First-principles data

Crystal, System, Method, Remark, Result
COH* dissociation into OH* and C* on Pt(111), -, harmonic transition-state theory on RPBE//rev-vdW-DF2, -, "lg(k_fwd/s⁻¹) at 200 °C -9.8; lg(k_fwd/s⁻¹) at 300 °C -5.9; lg(k_fwd/s⁻¹) at 400 °C -3.1; log10 of the reverse rate coefficient in s⁻¹ per surface site at 300 °C, for unit coverages of the reacting species 7.9"
bare W(110) surface, "reaction [C2H6N]* + HfI4 → I* + [C2H6N]HfI3 at a full inhibitor layer of bis(dimethylamino)dimethylsilane (bound by SiMe2(NMe2)2 → SiC4H12N* + C2H6N*; 1.3 per nm²), 1.48 nm² surface unit cell", r2SCAN+rVV10, not checked against measurements, "reaction energy with the products still adsorbed, referenced to the separated reactants -1.50 eV; ΔE, separated reactants → separated products -0.72 eV"